First-principles data

Q: What does rev-vdW-DF2 give for CH3NCH2 adsorbed on θ-CuAl2(001) with Al termination?
A: The shortest C–Al bond length between adsorbate and surface is 2.03 angstrom, the shortest N–Al bond length between adsorbate and surface is 1.99 angstrom, the length of the longest C-H bond within the adsorbed species is 1.11 angstrom and the length of the longest C-N bond within the adsorbed species is 1.50 angstrom.

Q: What does rev-vdW-DF2 give for CH3CH2CH2CH2 on Al-terminated RuAl(100)?
A: The shortest C–Al bond length between adsorbate and surface is 2.03 angstrom and the longest C-C bond length in the adsorbate is 1.53 angstrom.